Calculated properties

1. aqueous-phase [MoO(C₆H₅O₇)(H₂O)₂], distorted octahedral, doublet, ligand bound by 1 alcohol O and 2 carboxyl O, protonated at carboxyl O; ligand, in any protonation state: citrate: ωB97M-V/SMD//B3LYP-D4 with no outer waters Wiberg bond order between molybdenum and the ligand's alcohol oxygen 0.83, Wiberg bond order, Mo–carboxyl O (minimum) 0.30, highest Mo–O(carboxyl) Wiberg bond order 0.56, Wiberg bond index (WBI) of the Mo–oxo bond 1.94, smallest Wiberg bond order among the Mo–OH2 bonds 0.31, maximum Mo–OH₂ Wiberg bond index 0.33